Q: What does r2SCAN+rVV10 give for Ca₂PbTiO₆ [P2₁/c] (partner: Ag(001))?
A: The W_ad on Ag(001) (r²SCAN+rVV10) is 1.80 J m⁻².

Q: What does RPBE against the same mixture relaxed again give for Co₃Si₅P [P3̄m1] (compare: mixture)?
A: The E_RPBE(compound) − E_RPBE(competing-phase mixture) is 42 meV/atom.

Task: estimate the DFT-r2SCAN result for TaVCr [Imma].
Answer: shear modulus 99 GPa and tensile modulus 261 GPa

Task: estimate the HSE06 + spin-orbit coupling result for the In₀.₁₈₇₅Ga₀.₈₁₂₅As₀.₁₂₅Sb₀.₈₇₅/InAlAs (In fraction 0.25) heterojunction, pseudomorphic on In₀.₆₂₅Al₀.₃₇₅As(001).
Answer: conduction band lineup (In₀.₂₅Al₀.₇₅As measured from In₀.₁₈₇₅Ga₀.₈₁₂₅As₀.₁₂₅Sb₀.₈₇₅) 0.133 eV, valence band lineup (In₀.₁₈₇₅Ga₀.₈₁₂₅As₀.₁₂₅Sb₀.₈₇₅ measured from In₀.₂₅Al₀.₇₅As) 1.08 eV, theoretical band gap E_g of In₀.₁₈₇₅Ga₀.₈₁₂₅As₀.₁₂₅Sb₀.₈₇₅ 0.469 eV and theoretical band gap E_g of In₀.₂₅Al₀.₇₅As 1.68 eV

Q: What does r2SCAN+rVV10 with HSE06 band edges give for the molybdenum ditelluride (0001) [P6₃/mmc]/SrMg₂N₂(0001) [P3̄m1] heterointerface?
A: The valence band lineup (MoTe₂ measured from SrMg₂N₂) is -0.484 eV and the conduction band lineup (MoTe₂ measured from SrMg₂N₂) is -2.22 eV.

Task: estimate the r2SCAN+rVV10 result for V₃B₄(112) [Immm] on a cadmium selenide (101̄0) [P6₃mc] substrate (remark: this method failed a lab check: work of separation).
Answer: work of separation (WoS) 1.29 J m⁻²

Task: estimate the r2SCAN+rVV10 with HSE06 band edges result for the yttrium nitride (100) [Fm3̄m]/yttrium dititanate (100) [Fd3̄m] heterointerface.
Answer: valence band lineup (YN measured from Y₂Ti₂O₇) 2.23 eV and conduction band lineup (YN measured from Y₂Ti₂O₇) -1.20 eV

Q: What does DFT-r2SCAN give for Sc3SnN [Pm-3m]?
A: The density ρ is 5.06 g/cc, the decomposition energy ΔE_d (compound minus competing phases) is -10 meV/atom, the cohesive energy E_c is 5.32 eV/atom and the total density of states (TDOS) at E_F is 0.57 per eV per atom.

Task: estimate the r2SCAN+rVV10 result for ZrNbS₄ (2L).
Answer: interlayer normal stiffness 71.0 GPa/nm, shear stiffness per unit area 21.0 GPa/nm and z_min(upper-layer nuclei) − z_max(lower-layer nuclei) 2.90 angstrom

Task: estimate the DD-r2SCANH result for SiO2 [P61].
Answer: theoretical electronic band gap 10.91 eV
As measured, SiO2 (amorphous, fused silica) has a band gap of 9.0 eV (298 K).

Task: estimate the r2SCAN+rVV10 result for P63/mmc BN(0001) on R-3m Bi2Te3(0001).
Answer: work of separation (WoS) 0.281 J m⁻², closest atomic contact across the interface 3.73 angstrom and interface dipole Δ -0.189 eV

Task: estimate the r2SCAN+rVV10 result for NbGa₃(001) [I4/mmm] on a strontium sulfide (100) [Fm3̄m] substrate.
Answer: closest atomic contact across the interface 3.02 angstrom and interface dipole Δ 1.53 eV

Q: What does r2SCAN+rVV10 with HSE06 band edges give for the boron arsenide (110) [F4̄3m]/ScAuSn(110) [F4̄3m] heterointerface?
A: The valence band lineup (BAs measured from ScAuSn) is -0.317 eV and the conduction band lineup (BAs measured from ScAuSn) is 1.28 eV.

Task: estimate the DFT-r2SCAN result for IrRh on amorphous HfO2 (remark: a learned potential made the glass; this method failed a lab check: effective work function on HfO₂).
Answer: eWF 4.82 eV

Q: What does r2SCAN+rVV10 give for Fm-3m Pt(110) on R-3c LaAlO3(10-14), fit 2 (remark: this method failed a lab check: work of separation)?
A: The work of separation (WoS) is 1.74 J m⁻².

Task: estimate the r2SCAN+rVV10 result for ruthenium dioxide (110) [P4₂/mnm] on an indium monotelluride (111) [Fm3̄m] substrate, fit 4.
Answer: work of separation (WoS) 1.48 J m⁻², closest atomic contact across the interface 2.03 angstrom and work function of RuO₂ minus that of InTe 1.37 eV